Task: estimate the DFT-r2SCAN result for orthorhombic Ga2InAsSb2 in Imm2, orthorhombic.
Answer: unit-cell parameter a 4.338 Å, unit-cell parameter b 4.314 Å, cell parameter along the c axis 18.44 Å, ρ 5.511 g/cm³, mean nearest-neighbor separation 2.612 Å and mean interatomic distance between indium and its 4 nearest neighbouring atoms 2.724 Å

Q: What does r2SCAN+D3(BJ) give for triclinic ordered NbOI0.5Br1.5 in P1, triclinic (uniaxial strain ∥ [010]: +3%)?
A: The unit-cell parameter a is 3.876 Å, the unit-cell parameter b is 7.389 Å, the cell parameter along the c axis is 7.295 Å, the ρ is 4.985 g/cm³, the mean nearest-neighbor separation is 2.261 Å and the minimum first-shell coordination distance d_min of O is 1.824 Å.

Q: What does r2SCAN+D3(BJ) give for monoclinic Se2S in C2, monoclinic ((010) plane strained biaxially by +1.2%) (remark: doubtful: two programs disagree under rev-vdW-DF2)?
A: The unit-cell parameter a is 7.418 Å and the unit-cell parameter b is 4.402 Å.

Task: estimate the DFT-r2SCAN result for rhombohedral HgIn4As4S in R3m, rhombohedral.
Answer: unit-cell parameter a 4.305 Å, cell parameter along the c axis 52.51 Å, ρ 5.862 g/cm³ and mean nearest-neighbor separation 2.594 Å